First-principles data

CH₃CH₂CHC adsorbed on Al/Cu-terminated η2-CuAl(001) (axes b < c < a) was studied in r2SCAN+rVV10//rev-vdW-DF2 (remark: the same calculation in rev-vdW-DF2 missed its lab check), where its formation energy (against CH4(g) and H2(g)) equals 4.38 eV. The Na-Al pair (Na_{Zn}–Al_{Zn}) in wurtzite ZnO (charge 0, C1 symmetry, atom: the defect's Al, with 4 O as neighbours) was studied in DFT (r2SCAN), where its on-site force constant (stiffest axis, with all other atoms held) equals 29.0 eV/Å², its on-site force constant (middle axis, with all other atoms held) equals 24.6 eV/Å² and its on-site force constant (softest axis, with all other atoms held) equals 23.5 eV/Å². Rh in place of one Ta atom 4.2 Å below the Si-terminated TaSi2(10-12) surface was studied in rev-vdW-DF2, where its height of Rh above the clean surface's top atoms equals -4.20 Å, its displacement of Rh from the lattice site equals 0.09 Å, its distance from Rh to the nearest Si equals 2.56 Å, its Bader charge of Rh equals -0.67 e and its largest displacement of a host atom equals 0.14 Å. Within r2SCAN on HSE06 geometries, the O-Hf pair (O_{N}–Hf_{Al}) in wurtzite AlN (space group P6₃mc, no. 186) (charge -1, spin 1/2, about Cs symmetry, nucleus: O with 3 Al at 1.78 to 1.94 Å and 1 Hf at 2.08 Å, part of the defect, 2.08 Å from the atom with the most spin) is found to have a quadrupole coupling eQVzz/h of ¹⁷O of 2.56 MHz and a net spin on the atom (in its Voronoi cell) of 0.018 electrons. Within HSE06 on r2SCAN geometries, an O atom (bonded to 3 Ga; 3.02 Å from the defect) at an O vacancy (charge +2; the missing O was bonded to 4 Ga; nearest metals Ga at 2.0 Å, Ga at 2.1 Å, Ga at 2.3 Å, Ga at 2.4 Å and Ga at 3.6 Å) in amorphous Ga-Zn mixed oxide with a molar Ga-to-Zn ratio of 5:1 (remark: such values missed their lab check; a learned potential made the glass) is found to have a quadrupole coupling C_Q of ¹⁷O of 5.82 MHz. Within r2SCAN+rVV10, a shorted capacitor of polar (Pca21) Hf0.5Zr0.5O2 (001) on Ti-ended TiN(111) and under Ir(111) (8 cation planes thick, ordered alloy, rock-salt TiN and fcc Ir strained to fit the film, abrupt single-domain model, polarization counted from cubic fluorite, polarized away from the top interface) (remark: not checked against measurements; the film became distorted at an interface) is found to have a mean out-of-plane polar cation-anion offset in the bulk of 0.29 Å. A surface O atom (bonded to H and 3 La; 0.2 Å below the adsorbate-free surface's top heavy atom) beside reacted SiHCl3 (split into Cl2HSi (on O) and Cl (on La)) on hydroxyl-covered hexagonal La₂O₃(0001) bearing 10.0 OH groups per square nanometer (surface concentration Γ = 0.83 nm⁻²) was studied in r2SCAN ΔSCF on r2SCAN+rVV10 geometries (remark: its lab check passed, but had no case like this; one of several forms of this termination; the surface is metastable, as it has a lower form; the substrate's O line converged slowly; other products may be lower), where its initial-state part of the O 1s shift (relative to the substrate's own line) equals 0.62 eV. The vacancy-W pair (Va_{O}–W_{Hf}) in baddeleyite-type HfO₂ (4-coordinate O site, mean O–Hf bond length 2.20 Å, spin-only moments 2 μB (charge 0) and 3 μB (charge -1), charge -1 in a higher-lying local minimum) was studied in hybrid DFT (HSE06) (remark: such energies were too low in their lab check), where its vertical photoionization energy (electron release from charge -1) equals 1.31 eV. Within B3LYP-D4/C-PCM, the second transition state in the aqueous cleavage of the Si-C bond of SiF3-CH2CH2SiH3 (a cluster model of SiC or SiCO) by HF2⁻ (3 further explicit waters, etchant at 1 mol/L, associative path; at this point: Si-F forms and H transfer) is found to have a Si-C distance (bond to the leaving group) of 1.890 Å, a magnitude of the imaginary frequency of 211 cm-1, a Si-F distance (forming bond) of 2.226 Å and an angle between the forming bond and the bond to the leaving group of 178 degrees. Within HSE06 on r2SCAN geometries, tetragonal MgF₂ (space group P4₂/mnm, no. 136) (rutile structure, shear on the (001) plane in the [010] direction, remaining stresses relaxed to zero) (remark: the same calculation in r2SCAN missed its lab check) is found to have an ideal shear strength (estimated at r2SCAN's peak strain) of 17.8 GPa. One impact of a neutral 25 eV He atom on clean Si(100)-p(2×2) asymmetric-dimer surface after addition of 13.5 F/nm² (normal incidence, aimed 0.1 Å from the highest Si atom, on a line passing 1.30 Å from an F 0.8 Å above the top and 1.50 Å from an F 0.6 Å above the top, slab at 0 K) was studied in PBEsol molecular dynamics (remark: not checked against measurements; the pseudopotentials make the closest collision's repulsion too low; one trajectory, not a mean), where its number of the slab's bonds left broken equals 0.00. wurtzite ZnS doped with 25% Ca on the cation sites (no applied stress, one SQS realization with cell contents Zn₃₆Ca₁₂S₄₈) was studied in DFT-PBEsol (remark: the same calculation in HSE06 missed its lab check), where its calculated band gap (counting any defect levels) equals 2.22 eV.